First-principles data

With r2SCAN meta-GGA, we obtain for ZnGa2SiN4 [Pc] a formation enthalpy of -0.80 eV per atom.
Calculations on NiSn2Te3 [P21/m] with r2SCAN+rVV10 yield a formation enthalpy of -0.23 eV per atom.
With r2SCAN meta-GGA, we obtain for Sm2MoMn3Ge4 [Pm] a formation enthalpy of -0.38 eV per atom.
Calculations on MgGa2GeO6 [C2/c] with r2SCAN meta-GGA yield a formation enthalpy of -2.21 eV per atom.
With r2SCAN+U, we obtain for LiV5O7F [R3m] a formation enthalpy of -2.52 eV per atom.
With r2SCAN+rVV10, we obtain for Cr2SnBi4 [P-3m1] a formation enthalpy of 0.06 eV per atom.
Calculations on alpha-lithium aluminium hydride with r2SCANh yield a formation enthalpy of -0.21 eV per atom. In the lab, it shows a formation enthalpy of -116.3 kJ/mol, or -0.2009 eV/atom (298.15 K).
Calculations on Cu2BeO3 [Cmc21] with r2SCAN+U yield a formation enthalpy of -1.39 eV per atom.
Calculations on Ni2SiTe4 [P-3m1] with r2SCAN+rVV10 yield a formation enthalpy of -0.22 eV per atom.
Calculations on TaPd2Ge3 [Pbam] with r2SCAN meta-GGA yield a formation enthalpy of -0.25 eV per atom.
With r2SCAN meta-GGA, we obtain for TiPtCu2 [P42/mnm] a formation enthalpy of -0.54 eV per atom.
With r2SCAN meta-GGA, we obtain for YRuVO6 [P-1] a formation enthalpy of -2.54 eV per atom.
With r2SCAN+U, we obtain for Ni2IrO5 [C2/c] a formation enthalpy of -1.02 eV per atom.
With DFT (PBEsol), we obtain for Sc2Co3Si [P63/mmc] a formation enthalpy of -0.67 eV per atom.
With r2SCAN+rVV10, we obtain for yttrium monocarbide [P-6m2] a formation enthalpy of -0.18 eV per atom.
Calculations on NiPd5Se [P4/mmm] with r2SCAN meta-GGA yield a formation enthalpy of -0.09 eV per atom.
With r2SCAN meta-GGA, we obtain for Ba3YInSb4 [Pnnm] a formation enthalpy of -1.15 eV per atom.
With r2SCAN+U, we obtain for WBO4 [Amm2] a formation enthalpy of -2.21 eV per atom.
With r2SCAN meta-GGA, we obtain for Al6Ge [Fm-3m] a formation enthalpy of 0.21 eV per atom.
Calculations on CrNb5WO4 [P4/mmm] with r2SCAN meta-GGA yield a formation enthalpy of -1.47 eV per atom.
With r2SCAN+rVV10, we obtain for nickel monosulfide [P42/mmc] (no spin) a formation enthalpy of -0.45 eV per atom. Experiment gives NiS (α) a formation enthalpy of -82 kJ/mol.
With r2SCAN meta-GGA, we obtain for CaCr6Sn [R-3] a formation enthalpy of 0.32 eV per atom.
With r2SCAN meta-GGA, we obtain for Ag3PdGaO4 [P-1] a formation enthalpy of -0.82 eV per atom.
Calculations on Co5Ga8 [P4/mmm] with r2SCAN meta-GGA yield a formation enthalpy of -0.18 eV per atom.